amorphous HfO2 with 6.7 OH per nm², reaction O-H* + MoO2Cl2 → O-MoO2Cl* + HCl at a full inhibitor layer of 3-hexyne (bound by hexyne + H* → C6H11*; 2.5 per nm²), less one molecule per cell,, 1.19 nm² cell / r2SCAN+rVV10 (remark: not checked against measurements; one patch of a glass that a learned potential made) / reaction energy (from the separated reactants to the adsorbed products): -1.11 eV / reaction energy (from the separated reactants to the separated products): -0.56 eV
O-terminated TiN(111) with 1 ML O on the sites of the next N layer and H on 1/3 of the O atoms, reaction O-H* + Ru(PhEt)(Et-chd) → O-Ru(PhEt)(Et-chd·H)* (Ru(PhEt)(Et-chd) = (1-ethyl-1,4-cyclohexadiene)(ethylbenzene)ruthenium), 0.93 nm² of surface per supercell / RPBE//r2SCAN+rVV10 (remark: not checked against measurements) / reaction energy (from the separated reactants to the adsorbed products): 1.91 eV
methylated amorphous SiO2 (a model of SiOCH), with 2.8 Si-CH3 and 1.4 OH per nm², carrying the product of O-H* + Mo(C6H6)2 → O-Mo(C6H6)(C6H6·H)*, reaction Mo(C6H6)(C6H6·H)* + H2 → MoH(C6H6)* + C6H6·H2, 1.45 nm² cell / optB88-vdW//r2SCAN+rVV10 (remark: not checked against measurements; one patch of a glass that a learned potential made; the slab may have a lower form) / reaction energy (from the separated reactants to the adsorbed products): 0.07 eV / reaction energy (from the separated reactants to the separated products): 1.14 eV / reaction energy (from the separated reactants to the separated products, with the surface annealed): 1.04 eV / desorption energy of the gaseous product: 1.07 eV
clean (0001) facet of Ru, reaction TiBr4 → TiBr3* + Br* at a full inhibitor layer of aniline (bound by aniline → C6H6N* + ½ H2; 1.9 per nm²), less one molecule per cell,, 1.57 nm² of surface per supercell / rev-vdW-DF2//r2SCAN+rVV10 (remark: not checked against measurements; other bonds change too) / reaction energy (from the separated reactants to the adsorbed products): -4.01 eV
clean (110) facet of W, reaction MoCl5 → MoCl5* (between the inhibitors) at a full inhibitor layer of CF3C2H4SH (bound by CF3C2H4SH → C3H4SF3* + ½ H2; 6.1 per nm²), less one molecule per cell,, 1.48 nm² of surface per supercell / r2SCAN+rVV10 (remark: not checked against measurements; the inhibitors move aside, over an unknown barrier; the reference layer relaxed to a lower form) / reaction energy (from the separated reactants to the adsorbed products): -3.15 eV